Calculated properties

Q: What does DFT-PBE give for Zn2HgCdS4 (space group #156)?
A: The mean electron effective mass is 0.11 m_e.

Task: estimate the PBE+SOC result for RbAu (space group Pm-3m) (on the lattice of CsAu).
Answer: mean electron effective mass 0.30 m_e

Q: What does DFT-PBEsol give for WPbLi2O6 (space group #83) (remark: doubtful: the gap is so narrow that the bands may be inverted)?
A: The mean electron effective mass is 0.20 m_e.

Task: estimate the DFT (r2SCAN) result for BaSrTi2O6 (space group Fm-3m).
Answer: mean electron effective mass 0.62 m_e

Task: estimate the DFT-PBE result for SiO2 (space group Fddd) (+1% uniaxial strain along [100]).
Answer: mean electron effective mass 0.55 m_e
Experimentally, SiO2 (amorphous) has an electron mass of 0.5 m_e (film, tunnelling effective mass, thermally grown thin oxide, Fowler-Nordheim tunnelling).

Q: What does GFN1-xTB (tight binding) give for 2H-WSe2 (space group P63/mmc) (+0.5% biaxial strain in the (0001) plane)?
A: The mean electron effective mass is 0.60 m_e.

Q: What does PW91 give for Sn2MgSr2BaO8 (space group #164)?
A: The mean electron effective mass is 0.36 m_e.

Q: What does optB88-vdW give for berlinite AlPO4 (space group P3121) (+3.6% shear strain between [1-100] and [11-20])?
A: The mean electron effective mass is 0.54 m_e.

Q: What does vdW-DF-cx give for WSTe (space group #160)?
A: The mean electron effective mass is 0.47 m_e.

Task: estimate the DFT-PBEsol result for InGaAl2N4 (space group Cm) (-2% biaxial strain in the (001) plane).
Answer: mean electron effective mass 0.20 m_e

Task: estimate the DFT (r2SCAN) result for tetragonal VPbO3 ((001)-plane biaxial strain: +0.75%) (remark: doubtful).
Answer: mean electron effective mass 4.38 m_e

Task: estimate the mBJ result for InGaSe2 (space group I222).
Answer: mean electron effective mass 0.46 m_e

Task: estimate the DFT (LDA) result for Ga2PAs (space group #156) (same cell size and shape as Al2PAs).
Answer: mean electron effective mass 0.15 m_e

Q: What does r2SCAN+D3(BJ) give for AlB3N4 (space group #44)?
A: The mean electron effective mass is 0.71 m_e.

Task: estimate the DFT (LDA) result for In2Na2GeS6 (space group #9).
Answer: mean electron effective mass 0.27 m_e

Q: What does PBEsol+D3(BJ) give for SnSi7C8 (space group #156)?
A: The mean electron effective mass is 0.38 m_e.

Q: What does DFT (LDA) give for CrNaSe2 (space group #166) (-1.5% uniaxial strain parallel to [1-100]) (remark: doubtful)?
A: The mean electron effective mass is 0.33 m_e.

Q: What does PBEsol+D3(BJ)-ATM give for GaInS2 (space group #187)?
A: The mean electron effective mass is 0.15 m_e.

Task: estimate the TPSS result for vacancy-ordered double perovskite potassium iodoplatinate (space group #225).
Answer: mean electron effective mass 0.37 m_e

Q: What does GFN1-xTB (tight binding) give for ZrS2 (zirconium(IV) sulfide) (space group #14) ((001)-plane biaxial strain: -1.2%) (remark: doubtful)?
A: The mean electron effective mass is 3.54 m_e.

Q: What does optB88-vdW give for MoWTe4 (space group #9) (remark: doubtful)?
A: The mean electron effective mass is 0.60 m_e.

Q: What does BLYP give for SrTiO3 (strontium titanium oxide) (space group #160)?
A: The mean electron effective mass is 1.00 m_e.
In the lab, SrTiO3 (phase not stated) shows an electron mass of 4.9 m_e (5.3e+20 carriers per cm³, 4.2 K, density-of-states, all ellipsoids, n-type hydrogen-reduced, magnetic susceptibility).

Q: What does DFT (r2SCAN) give for GaAlB2N4 (space group #38) (+1% uniaxial strain parallel to [001])?
A: The mean electron effective mass is 0.47 m_e.

Task: estimate the DFT-PBE result for Li4AuF5 (space group R-3m).
Answer: mean electron effective mass 2.15 m_e

Task: estimate the AM05 result for Cu2InAlO4 (space group C2/m) (-0.5% biaxial strain in the (001) plane).
Answer: mean electron effective mass 0.52 m_e

Task: estimate the DFT-PBEsol result for Cd6TeS2Se3 (space group C2).
Answer: mean electron effective mass 0.06 m_e

Q: What does TASK give for Sn4S2SeTe (space group #25)?
A: The mean electron effective mass is 0.23 m_e.

Q: What does PBE+rVV10L give for As2S3 (space group C2/m)?
A: The mean electron effective mass is 0.32 m_e.

Task: estimate the DFT (LDA) result for ZnMgO2 (space group #156).
Answer: mean electron effective mass 0.28 m_e

Task: estimate the DFT-PBEsol result for ceria (cerium(IV) oxide) (+2% equibiaxial strain in (111), other strain components zero) (remark: doubtful).
Answer: mean electron effective mass 3.45 m_e

Task: estimate the DFT-PBEsol result for tetragonal lead titanium oxide (remark: doubtful).
Answer: mean electron effective mass 0.84 m_e

Q: What does DFT-PBEsol give for CuK5Sb2 (space group #166) ((0001)-plane biaxial strain: -2.4%)?
A: The mean electron effective mass is 0.20 m_e.